| Crystal | Symmetry | Functional | Remark | Energy of mixing from GaAlO3 and GaLuO3 in the R3c structure [meV/atom] |
|---|---|---|---|---|
| Ga2LuAlO6 | R3 | GGA-PBE | doubtful: it includes the strain energy of another functional's geometry | 29.38 |